DFT results

compound & space group & method & bulk modulus [GPa] \\
\hline
Ga₄NPSb₂ & R3m, No. 160 & PET-OMat-S (machine-learned potential) & 56 \\